DFT results

TM predicts that Rh₂NiInB (P4/mmm, no. 123) (remark: doubtful: the average over energy may be far from the value at the Fermi level itself, and can even change the other way) has a DOS within ~0.4 eV of EF of 0.390 states/eV per atom.
DFT (r2SCAN) predicts that NdTlS₂ (R3̄m, no. 166) has a magnetic moment of 0.75 Bohr magnetons per atom.